Calculated properties

Compound & Case & Functional & Remark & Result \\
\hline
clean (110) surface of molybdenum & reaction GaMe3 → GaMe2* + Me* (GaMe3 = trimethylgallium) at a full inhibitor layer of butanethiol (bound by BuSH → C4H9S* + ½ H2; 5.9 per nm²), 1.54 nm² cell, gas at 10 Pa & transition-state theory on optB88-vdW//r²SCAN+rVV10 & not checked against measurements; a higher saddle may lie on the way; from a constrained structure, not a true saddle; the inhibitors move aside, over an unknown barrier; the product can fall back, so it assumes a further step that takes 1 s; the top may be a constrained point on the way into the layer; with estimated vibrations & log10 of the site-normalised net rate (s⁻¹) at 150 °C, parallel reactions not considered -32.7; log10 of the site-normalised net rate (s⁻¹) at 250 °C, parallel reactions not considered -29.2; log10 of the site-normalised net rate (s⁻¹) at 350 °C, parallel reactions not considered -26.8 \\
[Bi(C$_2$H$_3$O$_2$)(H$_2$O)$_6$]2+ (solvent: water) & dodecahedral, singlet, ligand bound by 2 carboxyl O; ligand, in any protonation state: acetate & ωB97M-V/SMD//B3LYP-D4 with no outer waters & - & E$_{HOMO}$ -10.418 eV; orbital energy of the possibly diffuse LUMO 0.414 eV; ΔG$_{solv}$ (implicit solvent) -901.6 kJ mol⁻¹; dipole moment about the center of mass 10.81 D \\
amorphous multicomponent oxide with In, Ga and Zn cations in a mole ratio of 1:3:2 & O atom (bonded to 3 In and 1 Zn; 3.88 Å from the defect) at interstitial H (charge -1; as H on metal; nearest metals In at 1.8 Å, Zn at 2.2 Å, Zn at 2.9 Å, Zn at 2.9 Å and Ga at 3.1 Å) & LAK on r²SCAN geometries & such values missed their lab check; a learned potential made the glass; usually not the lowest form at this charge; includes a lasting rearrangement of the glass & NQCC C_Q for ¹⁷O -2.11 MHz \\
β-trisilicon tetranitride & Rh in an interstitial position, net spin 2 μB at charge +1 and 1 μB at charge 0 & HSE06 hybrid DFT & - & ΔQ (+1/0) 1.40 amu^½ Å; maximum ionic displacement between the +1 and 0 charge states 0.21 Å \\
initially clean anatase TiO$_2$(101) after substitution of 3.4 O atoms per nm², each by 2 Br & removal of one surface atom as TiBr4(g), 1.16 nm² cell & r²SCAN+rVV10 & not checked against measurements; an upper bound & removal energy at the easiest site found, with any ligands taken from the surface 2.76 eV \\
P-doped amorphous SiO2 (PSG) with eight Si atoms for every P atom (simulation cell Si$_{32}$P$_4$O$_{74}$) & reaction Si-O + H2 → Si-H + H-O of one molecule with one Si-O bond, at the bond with the lowest transition state found & r²SCAN+rVV10 & barely checked against measurements; the glass is a bond-switching model; probably about 0.2 eV too low, to judge by coupled cluster on molecules & energy barrier relative to the most stable pre-reaction complex at the bond 2.12 eV \\
Σ59 (7-13)[11-2] symmetric tilt grain boundary in rock-salt MgO & - & DFT (PBEsol) & from thin grains and few k-points, so it can be tenths of an eV off; the two grains' band edges are offset, which narrows the gap & energy of the highest occupied state relative to the bulk valence-band top 0.07 eV; lowest unoccupied level with respect to the bulk conduction band bottom -1.13 eV \\
low-density a-InGaZnO$_4$ model with ρ = 4.75 g·cm⁻³ & O atom (neighbours Ga at 1.86 Å (which has 4 O), In at 2.13 Å (5 O), In at 2.24 Å (5 O), In at 2.25 Å (5 O); 2.49 Å from the defect) at an O vacancy holding two H (charge 0; as two H on metals; the missing O was bonded to 2 In and 1 Ga; nearest metals Ga at 1.7 Å, In at 2.0 Å, In at 2.4 Å, Ga at 3.3 Å and Zn at 3.8 Å) & r²SCAN ΔSCF & not checked against measurements; a learned potential made the glass & O 1s binding energy relative to the average for oxygen in the defect-free film 0.00 eV \\
Be-alloyed rock-salt MgO containing 2 Be in place of Mg per 16 formula units & one quasi-random cell, (111) film at -2% biaxial strain, space group P1 & HSE06 on r²SCAN+rVV10 geometries & not checked against measurements & calculated E$_g$ 6.73 eV \\
reaction [PtCl₂(OH)₂(H₂O)₂] + Cl⁻ + H⁺ ⇌ [PtCl₃(OH)(H₂O)₂] + H₂O in aqueous solution & - & r²SCAN-D4/SMD//B3LYP-D4 with 12 explicit outer waters & not checked against measurements, and ωB97M-V/SMD's mean absolute error on binding constants is 1.8 log units & log K$_{eq}$ at 25 °C 2.8 \\
substitutional P impurity at a lattice site 3.1 Å beneath the (100) surface of W & - & BEEF-vdW on rescaled rev-vdW-DF2 geometries & the same calculation in rev-vdW-DF2 missed its lab check on pure metals & substitution energy of P for W (P referenced to gas-phase PH$_3$ minus 3/2 H$_2$, W to solid W) 1.09 eV; impurity segregation energy, E(this site) − E(same site type 4.6 Å deep) -0.60 eV \\
hydrogenated amorphous SiCN with 39 atomic percent hydrogen (simulated as Si$_{36}$N$_{22}$C$_{28}$H$_{54}$) & reaction Si-N + CH3OH → Si-OCH3 + H-N of one molecule with one Si-N bond, lowest found in a search over such bonds & r²SCAN+rVV10 & this method missed its lab check on reaction energies; the glass is a bond-switching model & reaction energy relative to the gas-phase molecule and the pristine glass (negative = exothermic) -1.91 eV \\